Relaxed structures from a DFT study of these cases:
- an O vacancy with added F near the interface of Al2O3 on Ga-terminated GaAs(001)
- an O vacancy near the interface of Al2O3 on Ga-terminated GaAs(001)

They can include metastable forms and reference structures, such as a clean host or a free molecule. Learned potentials proposed many of the starting structures, and made any amorphous part.

A periodic cell (Al56As48Ga56H2O95), relaxed in r2SCAN:
257
Lattice="11.3358 0 0 0 11.3358 0 -0.0466 0.1965 31.2178" pbc="T T T"
Ga 8.719 8.687 0.15
Ga 2.671 8.807 0.203
Ga 8.243 2.744 0.288
Ga 0.196 11.261 0.279
Ga 5.777 5.444 0.364
Ga 5.343 0.479 0.451
Ga 3.015 3.014 0.845
As 9.874 4.321 1.399
As 7.074 7.274 1.438
As 1.329 7.168 1.464
As 4.149 10.096 1.675
As 9.95 10.081 1.71
As 1.407 1.479 1.771
As 7.009 1.473 1.878
As 4.433 4.439 2.069
Ga 8.492 5.787 2.904
Ga 11.281 3.008 2.997
Ga 0.017 8.568 3.031
Ga 5.654 8.647 2.979
Ga 2.74 5.883 3.064
Ga 2.812 0.119 3.206
Ga 8.508 0.066 3.182
Ga 5.78 2.962 3.388
As 9.885 7.18 4.428
As 9.891 1.605 4.489
As 1.363 4.399 4.465
As 4.205 7.291 4.457
As 1.365 10.018 4.525
As 7.039 10 4.516
As 4.226 1.542 4.614
As 7.191 4.486 4.579
Ga 11.298 0.156 5.903
Ga 2.775 3.002 5.945
Ga 11.295 5.811 5.904
Ga 5.628 5.864 5.894
Ga 8.48 8.592 5.905
Ga 2.815 8.666 5.944
Ga 5.659 0.12 5.976
Ga 8.531 3.007 5.978
As 4.211 4.443 7.32
As 1.373 7.246 7.332
As 9.875 10.071 7.309
As 1.36 1.569 7.351
As 7.064 1.591 7.353
As 9.915 4.42 7.384
As 7.034 7.243 7.357
As 4.215 10.074 7.374
Ga 2.791 0.164 8.774
Ga 8.478 0.157 8.755
Ga 5.617 3.021 8.756
Ga 11.293 2.986 8.793
Ga 2.795 5.849 8.76
Ga 8.451 5.821 8.773
Ga 5.63 8.676 8.789
Ga 11.299 8.685 8.759
As 4.192 1.606 10.168
As 9.864 1.571 10.205
As 1.367 4.431 10.161
As 7.026 4.426 10.204
As 4.186 7.288 10.195
As 9.853 7.276 10.159
As 1.376 10.097 10.21
As 7.051 10.108 10.18
Ga 5.638 0.211 11.578
Ga 11.305 0.19 11.641
Ga 2.744 3.005 11.58
Ga 8.417 2.971 11.628
Ga 5.62 5.899 11.602
Ga 11.279 5.864 11.557
Ga 8.441 8.678 11.608
Ga 2.777 8.685 11.672
As 4.147 4.468 12.92
As 9.86 4.446 12.951
As 1.312 7.235 13.049
As 9.889 10.063 13.012
As 4.246 10.159 13.015
As 6.984 1.589 13.086
As 1.338 1.656 13.075
As 7.005 7.323 13.065
Ga 8.484 0.119 14.424
Ga 2.861 0.265 14.422
Ga 5.497 3.124 14.39
Ga 2.752 5.787 14.418
Ga 8.437 5.814 14.368
Ga 11.22 3.128 14.487
Ga 11.245 8.656 14.507
Ga 5.617 8.798 14.539
As 1.476 10.104 15.748
As 9.754 1.671 15.803
As 6.941 4.511 15.752
As 4.071 7.308 15.766
As 4.086 1.82 15.894
As 9.796 7.13 15.909
As 1.334 4.487 15.997
As 7.155 10.131 16.004
Ga 0.108 0.364 16.907
Ga 5.823 0.612 17.049
Ga 5.592 6.027 17.118
Ga 8.114 2.949 17.193
Ga 2.559 8.5 17.306
Ga 8.235 8.256 17.41
Ga 2.362 2.808 17.537
Ga 0.112 6.096 17.469
O 0.819 7.832 18.01
O 1.257 1.379 18.081
O 6.812 1.89 18.095
O 6.627 7.397 18.057
O 4.774 10.998 18.14
O 9.099 4.003 18.226
H 4.857 5.184 18.21
O 10.794 10.782 18.347
O 3.626 8.56 18.77
O 9.446 8.302 18.881
Al 11.227 9.154 18.939
O 2.815 3.819 19.102
O 0.151 4.997 19.053
Al 0.684 0.45 19.631
Al 10.126 3.836 19.569
O 1.451 10.097 19.6
Al 5.341 10.586 19.648
Al 6.191 7.438 19.8
Al 6.695 2.054 19.939
O 6.244 3.915 20.045
Al 2.95 9.432 20.088
O 10.967 2.347 20.169
Al 4.394 3.838 20.162
Al 1.582 4.813 20.162
O 6.657 0.223 20.269
O 7.713 6.71 20.392
O 8.321 2.256 20.546
O 5.035 6.36 20.547
O 6.057 9.118 20.46
O 4.663 2.121 20.606
O 1.759 6.578 20.572
Al 9.204 7.689 20.583
O 10.997 8.69 20.726
Al 7.489 4.977 20.808
O 3.994 10.731 20.815
O 10.695 11.297 20.815
O 1.854 1.223 20.922
O 9.256 4.664 20.902
Al 9.665 1.381 21.179
Al 3.45 6.616 21.227
O 3.198 4.681 21.298
O 3.469 8.391 21.421
Al 7.365 10.36 21.358
Al 3.551 1.028 21.453
Al 0.558 7.412 21.516
O 8.612 9.096 21.489
O 0.503 4.299 21.611
Al 0.818 2.467 21.736
Al 10.094 10.058 21.859
O 10.235 6.78 21.967
O 8.652 11.448 22.205
Al 4.932 9.108 22.308
Al 10.236 4.934 22.388
O 6.931 5.068 22.506
O 10.746 1.799 22.657
O 6.047 7.758 22.941
O 6.373 10.215 22.852
O 2.154 2.819 22.965
O 3.509 6.442 23.062
O 4.042 0.664 23.183
O 6.772 1.968 23.216
Al 2.978 4.464 23.16
Al 5.49 6.036 23.215
O 1.083 7.655 23.159
O 9.138 3.744 23.405
Al 7.361 3.657 23.494
O 4.712 4.304 23.495
O 10.762 9.711 23.453
O 3.797 9.285 23.729
Al 7.752 0.315 23.776
Al 10.728 7.37 23.943
O 10.874 5.589 23.998
Al 2.691 7.819 23.98
Al 7.15 8.787 23.985
Al 5.343 1.436 24.112
Al 9.944 2.344 24.096
O 1.603 0.627 24.328
Al 3.121 10.84 24.398
O 8.282 10.077 24.471
Al 0.467 10.646 24.536
O 8.934 7.685 24.591
Al 1.648 2.549 24.679
O 2.107 4.441 24.783
O 8.827 1.288 24.893
O 5.443 6.174 24.981
O 11.248 2.936 25.085
O 6.897 4.053 25.135
O 1.804 9.592 25.055
O 6.478 0.417 25.171
O 4.674 2.524 25.302
Al 5.106 4.329 25.262
Al 9.571 9.322 25.401
Al 11.042 4.672 25.465
O 11.078 8.003 25.644
O 6.185 8.868 25.551
O 2.4 7.099 25.657
O 4.072 11.346 25.835
O 10.665 10.712 25.861
Al 5.962 7.236 26.248
O 9.496 5.058 26.318
Al 1.373 8.395 26.318
Al 5.701 10.438 26.306
Al 7.82 1.102 26.44
O 2.123 2.225 26.422
Al 2.38 5.387 26.403
Al 3.803 1.676 26.53
Al 9.091 7.04 26.477
O 4.004 4.687 26.582
Al 7.689 4.516 26.677
O 7.455 6.438 26.728
O 0.65 5.105 26.886
O 8.953 8.851 27.02
O 8.002 2.728 27.056
O 4.771 7.188 27.542
Al 10.575 11.029 27.581
O 6.712 11.432 27.588
O 9.101 0.612 27.84
Al 0.92 2.25 27.778
O 6.191 4.5 27.792
O 2.159 8.988 27.801
O 4.868 9.792 27.791
O 0.741 0.511 28.042
O 9.974 6.857 28.028
O 4.463 1.652 28.143
O 10.725 3.076 28.056
Al 10.435 5.111 28.126
Al 4.595 5.478 28.138
O 2.789 5.582 28.406
Al 3.831 8.462 28.361
Al 9.063 2.612 28.467
O 11.069 9.635 28.513
Al 9.699 8.502 28.741
Al 4.925 11.278 28.711
O 8.692 4.465 28.793
Al 1.502 10.339 28.911
O 1.976 2.874 29.064
Al 7.756 11.411 29.207
Al 6.986 4.791 29.314
O 3.111 11.298 29.254
Al 3.249 1.727 29.466
Al 1.806 4.684 29.537
O 0.131 5.293 29.623
O 5.501 5.783 29.748
O 8.468 9.785 29.677
O 8.322 1.818 29.909
O 3.623 8.412 30.054
O 6.075 11.411 30.057
H 10.815 0.911 30.338
O 9.842 7.709 30.474
O 1.267 10.147 30.694
O 4.066 2.008 30.982
O 7.002 4.261 30.98
O 2.331 4.605 31.139
Ga 10.917 6.268 31.145

A periodic cell (Al56As48FGa56H2O94, charge -1), relaxed in r2SCAN:
257
Lattice="11.3358 0 0 0 11.3358 0 -0.0466 0.1965 31.2178" pbc="T T T"
Ga 8.668 8.706 0.166
Ga 2.58 8.829 0.232
Ga 8.166 2.753 0.27
O 1.718 4.082 0.268
Ga 5.797 5.522 0.33
Ga 0.137 11.261 0.313
Ga 5.271 0.48 0.486
Ga 2.87 2.908 0.983
As 9.824 4.297 1.384
As 1.268 7.159 1.473
As 7.073 7.275 1.493
As 4.111 10.06 1.701
As 9.903 10.065 1.74
As 1.347 1.333 1.912
As 6.968 1.463 1.878
As 4.373 4.45 1.952
Ga 8.47 5.746 2.916
Ga 11.232 2.969 2.985
Ga 2.702 5.85 3.037
Ga 5.619 8.613 3.004
Ga 11.306 8.54 3.051
Ga 8.459 0.05 3.197
Ga 5.708 2.975 3.328
Ga 2.794 11.349 3.294
As 1.34 4.349 4.442
As 9.861 7.129 4.441
As 9.861 1.567 4.502
As 4.176 7.232 4.46
As 7.011 9.962 4.528
As 4.212 1.512 4.605
As 7.147 4.439 4.565
As 1.335 9.926 4.582
Ga 11.273 0.102 5.912
Ga 2.751 2.951 5.934
Ga 11.28 5.748 5.895
Ga 5.604 5.808 5.895
Ga 8.456 8.539 5.908
Ga 5.636 0.082 5.977
Ga 8.493 2.96 5.969
Ga 2.798 8.58 5.975
As 1.354 1.505 7.347
As 7.056 1.532 7.344
As 4.204 4.369 7.315
As 1.363 7.149 7.336
As 9.865 9.999 7.31
As 9.9 4.357 7.375
As 7.023 7.174 7.355
As 4.207 10.009 7.375
Ga 8.473 0.098 8.736
Ga 11.289 8.587 8.746
Ga 2.783 0.092 8.778
Ga 5.619 2.946 8.751
Ga 11.289 2.92 8.784
Ga 2.793 5.765 8.757
Ga 8.444 5.751 8.777
Ga 5.627 8.602 8.789
As 4.22 1.515 10.16
As 9.862 1.497 10.184
As 1.385 4.344 10.153
As 7.032 4.338 10.202
As 4.19 7.191 10.184
As 9.859 7.186 10.167
As 1.373 9.984 10.183
As 7.066 10.039 10.152
Ga 5.66 0.105 11.579
Ga 2.797 2.934 11.561
Ga 8.438 2.894 11.634
Ga 5.615 5.792 11.604
Ga 11.291 5.754 11.559
Ga 8.46 8.63 11.589
Ga 11.286 11.405 11.586
Ga 2.788 8.587 11.657
As 1.4 1.486 12.939
As 9.906 4.324 12.964
As 4.186 4.354 12.969
As 1.339 7.133 13.03
As 6.988 7.288 12.99
As 4.273 10.038 13.004
As 9.892 9.999 13.035
As 7.021 1.472 13.083
Ga 8.462 5.836 14.246
Ga 2.893 0.171 14.369
Ga -0.007 2.862 14.378
Ga 5.559 2.958 14.425
Ga 2.777 5.713 14.446
Ga -0.01 8.602 14.478
Ga 8.456 11.348 14.5
Ga 5.569 8.63 14.568
As 7.035 4.458 15.611
As 9.856 1.509 15.822
As 9.884 7.101 15.807
As 1.586 10.011 15.754
As 4.096 1.647 15.917
As 1.396 4.213 15.852
As 4.022 7.216 15.872
As 7.097 9.992 16.073
Ga 8.978 3.642 16.77
Ga 0.221 0.234 16.958
Ga 10.846 5.136 17.043
Ga 5.639 5.839 17.034
Ga 5.687 0.365 17.182
Ga 8.224 8.042 17.322
Ga 2.395 2.713 17.572
Ga 2.794 8.758 17.615
O 6.688 7.179 17.938
H 5.017 4.818 18.05
F 0.916 7.879 17.969
O 1.307 1.241 18.185
O 6.225 1.766 18.364
O 11.152 10.454 18.42
O 8.586 3.542 18.557
O 4.715 11.016 18.616
O 4.309 8.337 18.664
O 11.161 4.961 18.905
O 9.433 8.024 18.857
Al 11.06 8.774 18.852
O 2.8 3.865 18.981
O 2.308 9.974 19.2
Al 7.455 2.442 19.507
Al 5.849 7.587 19.551
Al 1.126 11.306 19.557
Al 5.345 0.839 19.786
Al 9.965 3.796 19.778
Al 4.022 9.718 19.795
Al 4.381 3.974 20.08
Al 1.332 4.717 20.074
O 6.344 3.806 20.175
O 1.845 6.576 20.24
O 4.944 6.098 20.254
O 6.971 0.622 20.394
O 9.029 2.311 20.445
O 0.307 3.104 20.401
O 7.381 6.875 20.382
O 6.081 9.2 20.482
O 4.366 2.16 20.576
Al 8.901 7.666 20.582
O -0.029 8.618 20.607
O 10.899 11.291 20.787
O 9.03 4.901 20.913
Al 7.217 5.199 20.858
O 1.893 0.848 21.031
Al 3.443 6.683 21.001
O 8.736 9.33 21.13
O 4.39 10.96 21.106
O 3.092 4.639 21.247
O 3.757 8.445 21.177
Al 7.315 10.437 21.232
Al 9.719 1.112 21.4
Al 0.568 7.067 21.402
O 0.304 5.282 21.64
Al 10.374 9.825 21.626
Al 3.524 1.048 21.682
Al 0.919 2.161 21.719
O 9.904 7.126 22.057
Al 5.007 9.263 22.215
O 8.633 0.154 22.303
Al 10.001 5.257 22.416
O 6.775 5.226 22.579
O 10.771 1.804 22.674
O 2.082 2.824 22.868
O 3.513 6.537 22.897
O 6.473 10.291 22.877
Al 2.937 4.498 23.015
O 1.047 7.682 23.014
O 6.007 7.859 23.042
O 6.691 2.107 23.259
Al 5.362 6.177 23.31
O 3.979 0.851 23.394
O 9.035 3.855 23.36
O 10.741 9.68 23.357
Al 7.244 3.792 23.523
O 4.601 4.37 23.595
O 3.713 9.414 23.594
Al 7.661 0.335 23.774
Al 10.656 7.627 23.832
Al 2.65 7.917 23.769
Al 9.849 2.449 24.036
O 10.648 5.83 24.043
Al 7.108 8.867 24.085
Al 5.318 1.625 24.232
O 1.488 0.71 24.293
Al 3.063 10.911 24.425
Al 0.369 10.695 24.482
Al 1.532 2.608 24.623
O 2.024 4.486 24.593
O 8.211 10.19 24.634
O 8.774 7.809 24.688
O 8.751 1.396 24.87
O 11.152 3.091 25.006
O 1.748 9.711 25.016
O 5.264 6.273 25.072
O 6.395 0.514 25.209
O 6.783 4.191 25.169
Al 4.965 4.448 25.377
Al 10.876 4.814 25.418
O 4.639 2.643 25.479
O 2.336 7.205 25.474
Al 9.476 9.381 25.513
O 11.018 8.169 25.589
O 6.081 8.948 25.621
O 10.599 10.784 25.839
O 3.968 11.396 25.916
Al 2.249 5.488 26.038
Al 1.337 8.481 26.223
O 9.383 5.128 26.345
Al 5.829 7.325 26.327
Al 7.772 1.16 26.425
O 2.022 2.317 26.388
Al 5.627 10.527 26.35
Al 8.951 7.094 26.504
Al 3.691 1.725 26.587
Al 7.582 4.569 26.707
O 3.756 4.863 26.67
O 0.624 5.253 26.768
O 7.322 6.499 26.803
O 7.919 2.789 27.062
O 8.868 8.906 27.11
O 4.606 7.23 27.593
Al 10.53 11.093 27.564
O 6.662 11.497 27.615
O 9.061 0.682 27.823
Al 0.862 2.305 27.779
O 6.065 4.525 27.835
O 2.083 9.023 27.758
O 4.818 9.845 27.839
O 0.694 0.561 28.03
O 10.676 3.165 28.008
O 9.929 6.913 28.009
Al 10.407 5.179 28.11
O 4.352 1.687 28.201
Al 4.527 5.533 28.275
Al 9.015 2.666 28.446
Al 3.743 8.544 28.387
O 11.003 9.705 28.523
O 8.653 4.517 28.792
Al 9.654 8.547 28.766
Al 4.849 11.327 28.753
Al 1.426 10.362 28.914
O 1.859 2.84 29.132
O 3.082 5.355 29.176
Al 7.698 11.46 29.216
Al 6.976 4.879 29.31
O 3.031 11.3 29.288
Al 3.147 1.726 29.525
O 0.12 5.361 29.587
O 5.722 6.073 29.741
O 8.421 9.845 29.72
Al 1.724 4.574 29.809
O 8.288 1.853 29.893
O 3.516 8.478 30.068
O 6.013 11.458 30.083
H 10.775 0.967 30.402
O 9.79 7.732 30.478
O 1.181 10.151 30.703
O 6.901 4.233 30.941
O 3.949 1.982 31.051
Ga 10.866 6.267 31.141

A periodic cell (Al56As48FGa56H2O94, charge +1), relaxed in r2SCAN:
257
Lattice="11.3358 0 0 0 11.3358 0 -0.0466 0.1965 31.2178" pbc="T T T"
Ga 8.667 8.704 0.173
Ga 2.571 8.823 0.238
Ga 8.166 2.745 0.269
O 1.737 4.093 0.274
Ga 5.796 5.505 0.343
Ga 0.131 11.254 0.323
Ga 5.273 0.472 0.499
Ga 2.872 2.905 0.994
As 9.828 4.285 1.385
As 1.273 7.145 1.477
As 7.079 7.26 1.493
As 4.115 10.046 1.704
As 9.908 10.051 1.75
As 1.353 1.323 1.916
As 6.98 1.449 1.88
As 4.383 4.433 1.97
Ga 8.478 5.729 2.914
Ga 11.238 2.956 2.983
Ga 2.708 5.835 3.036
Ga 5.626 8.598 2.998
Ga 11.315 8.524 3.051
Ga 8.466 0.034 3.199
Ga 5.722 2.954 3.333
Ga 2.804 11.336 3.293
As 1.351 4.33 4.446
As 9.876 7.106 4.443
As 9.875 1.546 4.503
As 4.191 7.21 4.456
As 7.023 9.939 4.53
As 4.229 1.489 4.611
As 7.163 4.416 4.567
As 1.351 9.906 4.581
Ga 11.29 0.081 5.898
Ga 2.766 2.929 5.926
Ga 11.297 5.727 5.893
Ga 5.622 5.786 5.881
Ga 8.474 8.515 5.898
Ga 5.654 0.057 5.974
Ga 8.508 2.933 5.963
Ga 2.821 8.557 5.962
As 1.375 1.474 7.343
As 4.23 4.342 7.309
As 1.395 7.126 7.336
As 9.891 9.971 7.304
As 7.082 1.498 7.351
As 9.919 4.323 7.373
As 7.045 7.144 7.351
As 4.23 9.976 7.374
Ga 8.505 0.058 8.728
Ga 5.637 2.913 8.733
Ga 2.829 5.738 8.741
Ga -0.008 8.571 8.727
Ga 2.804 0.056 8.758
Ga 11.307 2.881 8.768
Ga 8.463 5.715 8.756
Ga 5.66 8.573 8.776
As 4.251 1.463 10.147
As 1.422 4.299 10.129
As 9.902 7.149 10.133
As 9.899 1.446 10.194
As 7.054 4.297 10.196
As 4.229 7.163 10.186
As 1.4 9.967 10.198
As 7.111 9.991 10.158
Ga 2.807 2.862 11.519
Ga 0 5.722 11.499
Ga 8.447 2.83 11.603
Ga 5.65 5.755 11.586
Ga 2.836 8.572 11.636
Ga 8.527 8.571 11.56
Ga -0.011 11.379 11.62
Ga 5.704 11.403 11.554
As 4.195 4.282 12.913
As 9.953 4.273 12.893
As 1.437 1.472 13.001
As 1.366 7.104 12.996
As 7.097 7.202 12.978
As 4.328 10.011 13.004
As 7.049 1.421 13.093
As 9.927 9.936 13.061
Ga 8.575 5.728 14.227
Ga 2.738 5.604 14.334
Ga 2.983 0.166 14.387
Ga 5.558 2.925 14.382
Ga 11.31 2.884 14.367
Ga 0.048 8.539 14.477
Ga 5.729 8.618 14.472
Ga 8.461 11.26 14.507
As 7.108 4.375 15.562
As 4.283 6.96 15.605
As 1.691 9.952 15.744
As 9.953 1.407 15.786
As 9.83 7.093 15.833
As 1.358 4.233 15.897
As 4.162 1.657 15.973
As 7.115 9.915 16.124
Ga 8.292 2.798 16.885
Ga 0.32 0.16 16.998
Ga 5.763 5.712 17.068
Ga 3.206 8.458 17.073
Ga 5.801 0.372 17.232
Ga 11.205 5.649 17.188
Ga 8.239 8 17.483
Ga 2.43 2.748 17.589
O 7.01 1.747 17.871
F 1.187 7.812 17.916
H 5.008 4.693 17.975
O 6.603 7.153 17.967
O 1.332 1.296 18.189
O 8.728 3.685 18.418
O 11.227 10.466 18.466
O 4.262 8.506 18.557
O 4.678 11.258 18.673
O 11.22 5.063 18.896
O 9.373 7.855 18.889
O 2.81 3.923 18.988
Al 0.688 9.013 19.069
Al 7.494 2.421 19.5
O 2.109 10.045 19.496
Al 1.034 0.189 19.647
Al 5.79 7.63 19.574
Al 9.984 3.862 19.7
Al 3.883 9.782 19.776
Al 5.148 0.791 20.104
O 6.365 3.801 20.055
Al 4.351 4.083 20.088
Al 1.349 4.768 20.115
O 4.822 6.067 20.151
O 6.861 0.762 20.299
O 9.075 2.32 20.322
O 0.296 3.171 20.339
O 1.791 6.643 20.274
O 6.05 9.325 20.414
O 7.269 6.912 20.457
Al 8.844 7.689 20.546
O 0.024 8.633 20.647
O 4.325 2.26 20.692
Al 7.219 5.196 20.825
O 10.858 11.342 20.797
O 9.018 4.909 20.867
Al 3.394 6.695 21.03
O 1.812 1.019 21.055
O 3.833 8.434 21.084
O 8.715 9.371 21.113
Al 7.307 10.504 21.194
O 4.205 11.033 21.17
O 3.016 4.688 21.273
Al 9.693 1.169 21.395
Al 0.486 7.064 21.455
Al 10.375 9.823 21.576
Al 0.853 2.322 21.742
O 0.28 5.263 21.663
Al 3.362 1.233 21.841
O 9.888 7.134 22.023
O 8.515 0.262 22.223
Al 4.986 9.282 22.223
Al 9.953 5.262 22.412
O 6.707 5.203 22.526
O 10.72 1.904 22.649
O 6.427 10.338 22.827
O 2.131 2.813 22.874
O 3.492 6.583 22.902
O 5.991 7.883 23.021
Al 2.919 4.548 23.058
O 1.007 7.667 23.052
O 6.634 2.124 23.263
O 8.978 3.873 23.329
Al 5.347 6.201 23.33
O 10.723 9.717 23.316
O 3.959 0.869 23.46
Al 7.19 3.805 23.521
O 4.574 4.408 23.622
O 3.672 9.42 23.559
Al 7.62 0.363 23.76
Al 10.605 7.636 23.849
Al 2.595 7.944 23.822
Al 9.803 2.493 24.049
O 10.595 5.836 24.033
Al 7.1 8.874 24.075
O 1.462 0.714 24.287
Al 5.303 1.632 24.288
Al 0.348 10.69 24.47
Al 3.047 10.909 24.453
O 1.979 4.5 24.598
O 8.208 10.203 24.561
Al 1.515 2.608 24.656
O 8.75 7.826 24.669
O 8.726 1.405 24.848
O 11.132 3.112 24.991
O 1.73 9.695 25.007
O 5.26 6.305 25.08
O 6.389 0.512 25.214
O 6.774 4.223 25.165
Al 4.965 4.473 25.413
Al 10.863 4.838 25.421
O 4.634 2.665 25.517
O 2.305 7.212 25.5
Al 9.44 9.404 25.511
O 10.984 8.185 25.586
O 6.078 8.969 25.611
O 10.579 10.794 25.827
O 3.956 11.403 25.934
Al 2.224 5.497 26.065
O 9.369 5.146 26.337
Al 5.828 7.349 26.343
Al 1.297 8.487 26.251
Al 7.768 1.163 26.433
O 2.007 2.324 26.4
Al 5.624 10.535 26.375
Al 8.941 7.108 26.511
Al 3.68 1.735 26.616
Al 7.578 4.584 26.716
O 3.736 4.88 26.668
O 0.599 5.27 26.773
O 7.314 6.516 26.807
O 7.91 2.798 27.044
O 8.841 8.919 27.101
O 4.6 7.242 27.597
Al 10.525 11.103 27.558
O 6.668 11.497 27.614
O 9.06 0.696 27.807
Al 0.848 2.31 27.803
O 6.039 4.537 27.814
O 2.072 9.034 27.763
O 4.809 9.849 27.849
O 0.688 0.564 28.031
O 10.663 3.174 28.006
O 9.919 6.929 28.009
Al 10.388 5.19 28.119
O 4.34 1.681 28.225
Al 4.501 5.55 28.284
Al 9.001 2.668 28.437
Al 3.729 8.546 28.395
O 10.993 9.706 28.503
O 8.621 4.525 28.763
Al 9.637 8.56 28.772
Al 4.817 11.317 28.785
Al 1.41 10.363 28.927
O 1.853 2.846 29.145
O 3.021 5.397 29.133
Al 7.685 11.46 29.223
Al 6.944 4.864 29.305
O 3.01 11.3 29.308
Al 3.133 1.727 29.55
O 0.093 5.354 29.599
O 5.679 6.041 29.749
O 8.419 9.847 29.721
Al 1.707 4.586 29.816
O 8.277 1.854 29.883
O 3.514 8.486 30.075
O 6.005 11.451 30.089
H 10.769 0.962 30.412
O 9.786 7.735 30.48
O 1.162 10.134 30.709
O 6.902 4.225 30.939
O 3.952 1.977 31.065
Ga 10.854 6.272 31.15
